Calculated properties

orthorhombic As2In3P(100) surface in Imm2, film thickness 8.5 Å by r²SCAN → ionisation energy 5.25 eV
monoclinic As3Ga2In2Sb(010) surface in Cm, film thickness 10.6 Å by r²SCAN → electron affinity 4.10 eV
monoclinic Ba2Cd2Cu2S5 in C2/m, substitutional nickel on the copper site (NiCu), site fraction 1/6 by GGA-PBEsol → computed energy gap between occupied and unoccupied states 0.216 eV
hexagonal Ni3Ta2Zn(10-10) surface in P63/mmc, film thickness 4.2 Å by HSEsol → average DOS within approximately ±0.2 eV of the Fermi level 0.553 states/eV per atom
tetragonal CoFeGa4Ru2 in I4mm by r2SCAN+rVV10 (remark: doubtful: it includes the strain energy of another functional's geometry) → alloy formation enthalpy from the P4/mmm parent compounds FeCo3Ga4 and FeRu3Ga4 7.865 meV/atom
triclinic Mo2Nb2S5Se3 in P1, substitutional tellurium on the selenium site (TeSe) (site 1 of 3), site fraction 1/6 by HSE06+D3(BJ) (remark: doubtful: the cell isn't fully relaxed) → average DOS within approximately ±0.4 eV of the Fermi level 0.304 states/eV per atom
trigonal La2Pd6Sn in P-3m1 by r2SCAN+D3(BJ)-ATM → computed E_gap 0.00 eV
4H-Ge in P63/mmc, lithium on a lattice site (LiGe) (site 2 of 2), Li doping level: 1.39% by r²SCAN → computed energy gap between occupied and unoccupied states 0.000 eV